Calculated properties

r²SCAN gives an In atom (neighbours O at 2.10, 2.10, 2.13, 2.21 and 2.33 Å; nearest metal In at 2.99 Å; 1.94 Å from the defect) at an O vacancy with one H 3.0 Å away (charge 0; as H on metal; the missing O was bonded to 2 In, 1 Ga and 1 Zn; the metals nearest to the vacant site are In at 1.9 Å, In at 2.0 Å, In at 2.6 Å, In at 2.9 Å and In at 3.4 Å) in amorphous multicomponent oxide with In, Ga and Zn cations in a mole ratio of 2:3:1 (remark: not checked against measurements; a learned potential made the glass; the structure isn't a minimum in HSE06; this method's Ga and In couplings were 30 to 70% too small in two measured radicals; the isotropic part lacks core polarization; this form is never the stable one in HSE06) a ¹¹⁵In isotropic hyperfine coupling constant of 939 MHz, a ¹¹⁵In hyperfine coupling tensor principal component (smallest in magnitude) of 890 MHz, a principal value of A(¹¹⁵In) with the second-largest magnitude of 892 MHz and a largest-magnitude eigenvalue of the In-115 hyperfine matrix of 1034 MHz.